monoclinic Tl2Hg3S4 in C2/c
functional: PBE0
computed min. direct gap: 3.29 eV

wolframite indium niobate
functional: optB86b-vdW
computed min. direct gap: 3.35 eV

orthorhombic lithium thiogallate, using the r²SCAN-relaxed structure
functional: G0W0 from HSE06
computed min. direct gap: 5.11 eV
experiment: band gap = 4.15 eV

cubic MnV2O4
functional: HSE06+D3
remark: D3 may have made this false
computed min. direct gap: 2.64 eV

orthorhombic RbPSe6 in Pca21, based on the r²SCAN-rVV10 crystal structure
functional: GLLB-SC
computed min. direct gap: 3.12 eV

rhombohedral LiCa3OsO6 in R-3c
functional: HSE06+D3
computed min. direct gap: 2.66 eV

tetragonal NiTa2O6 (nickel tantalate) in P42/mnm
functional: revPBE+D3
remark: D3 may have made this false
computed min. direct gap: 1.56 eV

Hg7InS6Cl5 in P-1, on the r2SCAN+rVV10 structure
functional: DD-RSH-CAM with spin-orbit coupling
computed min. direct gap: 3.12 eV